1. La$_{2}$Au$_{3}$GaAl$_{4}$ (C222): SCAN+rVV10 DOS within ~0.4 eV of E$_{F}$ 0.424 states/eV per atom
2. WMoS$_{2}$Se$_{2}$ (C2/m): rVV10 (remark: without LO-TO splitting) highest optical phonon frequency at Γ 412 cm⁻¹